Simulation summary

When Sr2BaGa [P4mm, #99] is calculated with SevenNet-0 (machine-learned potential), the heat of formation is -0.2 eV per atom.
When CsPbBr3 [Cmcm, #63] is calculated with DFT (PBEsol), the heat of formation is -1.4 eV per atom.
When HfRh2Zn [Fm-3m] is calculated with SCAN+rVV10, the heat of formation is -0.9 eV per atom.
When Ni2AuGa [P4/mmm, #123] is calculated with rSCAN, the heat of formation is -0.2 eV per atom.
When LuH2I [R-3m] is calculated with rVV10, the heat of formation is -1.0 eV per atom.
We ran DFT (PBEsol) on Al4As3Sb [R3m] and found that its heat of formation is -0.3 eV per atom.
When La6IrO12 [R-3] is calculated with mBEEF (remark: doubtful: it includes the strain energy of another functional's geometry), the heat of formation is -3.2 eV per atom.
We ran DFT (PBEsol) on Ti3VC2Ga2 [P3m1, #156] and found that its heat of formation is -0.8 eV per atom.
When PtGaGe [F-43m, #216] is calculated with PET-OMat-S (machine-learned potential), the heat of formation is -0.5 eV per atom.
We ran HSE06 hybrid DFT on LiYSe2 [P3m1, #156] (remark: doubtful: it includes the strain energy of another functional's geometry) and found that its heat of formation is -1.9 eV per atom.
When HfV2SSe5 [P3m1, #156] is calculated with mBEEF (remark: doubtful: it includes the strain energy of another functional's geometry), the heat of formation is -1.0 eV per atom.
We ran r2SCAN+SOC on BaZnIn3 [I4mm] and found that its heat of formation is -0.5 eV per atom.